Simulation summary

As measured, PbSnF4 (fluorite, Fm-3m) has a band gap of 3.5 eV (quenched to room temperature). With HSE06, we obtain for PbSnF4 [P4/mmm] a calculated minimum direct band gap of 4.51 eV.

With r²SCAN, we obtain for triclinic Y₃Mn₄Fe₄ScO₁₆ [#1] a shear modulus of elasticity of 55 GPa and a Young's modulus of 147 GPa.

With r²SCAN, we obtain for rhombohedral LaAl₃C₃ [#160] a K_0 of 144 GPa.

With PBEsol, we obtain for NdTaO4 [P2/c] a K_0 of 158 GPa.